Computed values

The initial uptake of dichlorobis(cyclopentadienyl)hafnium after the inhibitor aniline (100 Pa; a full layer wherever it stays) on bare tungsten(110) versus amorphous SiO2, OH coverage 4.1 nm⁻² (precursor at 10 Pa) was studied in transition-state theory on r²SCAN+rVV10 (no better than guessing on published processes) (remark: this method missed its lab check on sticking probabilities; first steps on ideal surfaces, not a film's selectivity; one patch of a glass that a learned potential made; the limits are for a further step that takes 1 s or no time; the reference surface relaxed to a lower form; the slab has a lower form; this approach missed its lab check on selectivity; uptake on SiO2 may be too low; uptake on W(110) may be too high), where its lower limit of log10 of the uptake rate on W(110) over that on SiO2 (150 °C) equals 0.0 and its upper limit of log10 of the uptake rate on W(110) over that on SiO2 (150 °C) equals 2.0.